Computed values

We ran r²SCAN on Pt5Pd2Mn (space group I4/mmm) and found that its R(450 nm) is 66 %, its R(550 nm) is 72 %, its R(633 nm) is 72 % and its R(650 nm) is 72 %.